Computed values

| Compound | Space group | Case | Theory | Remark | Result |
|---|---|---|---|---|---|
| a-In–Ga–Zn–O with cation ratio In:Ga:Zn = 2:1:2 | - | O atom (neighbours Ga at 1.81 Å (which has 4 O), In at 2.11 Å (5 O), In at 2.16 Å (5 O); 2.63 Å from the defect) at interstitial H (charge -1; as H on metal; nearest metals In at 1.8 Å, In at 2.0 Å, In at 3.0 Å, Ga at 3.0 Å and Zn at 3.2 Å) | HSE06 ΔSCF on r2SCAN geometries | not checked against measurements; a learned potential made the glass; usually not the lowest form at this charge; without the cell's charged background, about 0.2 eV higher per unit of positive charge | core-level O 1s binding-energy shift (relative to its element's mean in the defect-free film) -0.10 eV |
| InGaZnO4 in the amorphous state | - | In atom (bonded to 5 O; 3.91 Å from the defect) at an O vacancy (charge 0; the missing O was bonded to 1 In, 2 Ga and 1 Zn; nearest metals Ga at 1.5 Å, Ga at 1.7 Å, Zn at 2.2 Å, In at 2.4 Å and Ga at 3.5 Å) | r²SCAN | not checked against measurements; a learned potential made the glass; with the core hole its sign may differ | initial-state In 1s binding-energy shift (relative to its element's mean in the defect-free film) -0.16 eV; initial-state In 1s binding-energy shift (relative to the same atom without the defect) -0.01 eV |
| ZnTe | - | Sb substituting for Te (Sb_Te) | HSE | not converged with the cell's size; not checked against measurements | zero phonon line (electron capture at charge 0) 1.86 eV; relaxation energy (electron capture at charge 0) 0.21 eV; mean phonon energy (electron capture at charge 0) 22 meV; lower bound on the Huang Rhys factor (electron capture at charge 0) 9.6; classical barrier to nonradiative capture (electron capture at charge 0) 3.31 eV; emission peak if radiative (electron capture at charge 0) 1.66 eV |
| lone tungsten atom on a free-standing one-layer 1T-PtSe2 membrane with two Se vacancies, one in each face and as near each other as possible | - | initial adsorption site, periodic layer of 46 atoms per supercell | r2SCAN+rVV10 | - | highest filled level relative to the vacuum (on the atom's side) -5.51 eV; lowest empty level relative to the vacuum (on the atom's side) -4.99 eV |
| gas-phase reaction e + WF5 → WF4 + F⁺ + 2e | - | - | CCSD(T)//ωB97X-D3(BJ) | not checked against measurements | thermochemical threshold energy at 0 K 21.87 eV |
| an isolated pair of neutral Fe and Lu atoms | - | lowest electronic state found, head-on collision, by centre-of-mass energy | scalar-relativistic PBE0 | not checked against measurements | distance of closest approach (at 1000 eV) 0.629 Å; distance of closest approach (at 3000 eV) 0.4561 Å |
| wurtzite AlN alloyed with Sc at 27.1% of the cation sites | - | (0001)-oriented film at +1% biaxial strain, single Al35Sc13N48 special quasirandom structure, lowest unconstrained polarization-switching path found for 48 formula units | GGA-PBEsol | not checked against measurements | switching barrier 62.0 meV per formula unit |
| H_O (one H on an O site) in amorphous In-Ga-Zn oxide with In:Ga:Zn = 1:2:1 | - | mean over 4 sites with 1 In + 1 Ga + 1 Zn around the site, Fermi level at the conduction band minimum, against ½O2 and ½H2 | HSE | a learned potential made the glass; not checked against measurements; some of its traps are shallow in r2SCAN, and may ionise in a larger cell | formation energy (charge -1) 4.17 eV |
| chlorotrimethylsilane on the clean Ti(0001) surface | - | adsorbed without dissociation, 0.84/nm² | r2SCAN+rVV10 | the slab's magnetism is unchecked; the slab's magnetism is probably much exaggerated; at best metastable, as a reacted form is lower in r2SCAN+rVV10 | deformation energy of the surface 0.10 eV; deformation energy of the adsorbate 0.10 eV; interaction energy of the deformed adsorbate and surface -0.73 eV; nonlocal dispersion term of the adsorption energy -0.37 eV |
| Cl⁻ formation from gaseous MoCl3I by electron-induced ion-pair dissociation, leaving MoCl2I⁺ | - | - | ωB97M-V//ωB97X-D3(BJ) | not checked against measurements | thermochemical threshold energy at 0 K 8.60 eV |
| Mo | No. 229 | Bi on a lattice site (Bi_Mo) | PBEsol + defect scattering theory | - | residual resistivity in the dilute limit 6.89 μΩ cm per at.% |
| electron-induced heterolytic dissociation Ni(CO)2(OH2) → Ni(CO)2⁻ + H2O⁺ in the gas phase | - | - | CCSD(T)//ωB97X-D3(BJ) | not checked against measurements; some of this molecule's thresholds have a large triples correction; spin-contaminated | thermochemical threshold energy at 0 K 12.80 eV |
| SiGe (F-43m) with P on 0.926% of the Ge sites (2.2×10²⁰ cm⁻³) | - | ordered alloy, periodic array of neutral dopants, at the undoped r2SCAN lattice, no spin-orbit coupling | r²SCAN | not checked against measurements | Fermi level above the conduction band edge (undoped host with as many electrons in rigid bands) 0.105 eV; density of states at the Fermi level (undoped host with as many electrons in rigid bands) 3.1e+21 per eV per cm³ |
| substrate-free 1L 2H-WSe2 with one Al adatom | - | - | dielectric-dependent range-separated hybrid r2SCAN | - | most stable charge with Fermi level in mid gap 1 e; highest stable charge 1 e; lowest stable charge -1 e |
| rutile TiO2 with 1 Mg substituting for Ti and 1 Mg interstitial per 8 formula units | - | lowest in energy of the configurations sampled, zero-stress P1 structure, undistorted rutile axes a ≤ b, monodomain at 0 K with strain held fixed | DFT-LDA | the same calculation in r2SCAN+rVV10 missed its lab check; undoped rutile TiO2 comes out much too soft | lowest principal static permittivity 12.8; middle principal static permittivity 40.6; highest principal static permittivity 52.1 |
| free pair of neutral cadmium and antimony atoms | - | lowest-energy electronic solution found, vs. two non-interacting atoms | scalar-relativistic LDA | not checked against measurements | interaction energy (0.35 Å apart) 9132.0 eV; interaction energy (0.4 Å apart) 6335.1 eV; interaction energy (0.45 Å apart) 4598.5 eV; interaction energy (0.5 Å apart) 3422.8 eV; interaction energy (0.6 Å apart) 1943.1 eV; interaction energy (0.7 Å apart) 1122.1 eV |
| Cl/Si(100)-(2×1) at one Cl per dimer atom | - | reaction Cl* + BuSH → SBu* + HCl (BuSH = butanethiol), supercell area of 1.18 nm² | rev-vdW-DF2//r2SCAN+rVV10 | r2SCAN+rVV10 missed its lab check on barriers; the saddle covers only part of the step | activation barrier (from the adsorbed state) 0.62 eV; transition-state energy (relative to the separated reactants) 0.29 eV |
| gas-phase reaction Rh(acac)(C2H4)2 + H2 → RhH(C2H4)2 + Hacac | - | acac: acetylacetonato | PBE0-D3(BJ) | not checked against measurements; the saddle lies below the separated products; oxidative addition wasn't searched | activation enthalpy at 298 K (one step, from separated reactants) 106.9 kJ/mol; activation entropy at 298 K and 1 bar (one step, from separated reactants) -93 J/(mol K) |
| (31-40) 180° domain wall in wurtzite ZnS | - | IDB* model, kink interval 3½ cells, step mechanism: kink motion | r2SCAN+rVV10 | not checked against measurements | wall energy 191.1 mJ/m²; barrier for the whole wall to move one step 64.6 mJ/m²; field that removes the barrier for the whole wall to move at 0 K 22 MV/cm; change in polarization across the wall 128.5 μC/cm² |
| a-In–Ga–Zn–O with cation ratio In:Ga:Zn = 2:2:1 | - | O atom (bonded to 2 In and 2 Zn; 2.88 Å from the defect) at interstitial H (charge -1; as a hydroxyl; nearest metals Zn at 2.5 Å, In at 2.7 Å, Zn at 2.7 Å, In at 3.0 Å and Ga at 3.1 Å) | r²SCAN | such values missed their lab check; a learned potential made the glass; metals trap two of the electrons, and in HSE06 such forms are almost never as stable as charge +1 | quadrupole coupling C_Q of ¹⁷O 2.57 MHz; field-gradient asymmetry η 0.63 |
| monoclinic ZrO2 | - | Ru substituting for Zr (Ru_Zr) | r²SCAN | - | Bader charge of the Ru atom (defect charge -2) 1.21 e; Bader charge of the Ru atom (defect charge -4) 0.49 e |
| gaseous Hf(cyclo[NSiH2NHSiH2])CpCl2 | - | - | ωB97X-D3(BJ) | - | dipole moment 3.75 D |
| free-standing monolayer 1H-MoS2 with two neighbouring empty S columns | - | 77-atom supercell of the sheet | r2SCAN+rVV10 | - | highest filled level relative to the vacuum -6.01 eV; lowest empty level relative to the vacuum -5.29 eV |
| the aqueous cleavage of the Si-N bond of Si(NH2)3-N(SiH3)2 (a cluster model of silicon nitride) by NH2OH (by its O) | - | 3 further explicit waters, etchant at 1 mol/L, associative path | PBE0-D3(BJ)/SMD//B3LYP-D4 | this method missed its lab check; the change with temperature is unreliable; ωB97M-V's Si-N barriers are far below those from measured etch rates | log10 of the Eyring rate per bond in s⁻¹ (80 °C, 1 mol/L of etchant) 1.3 |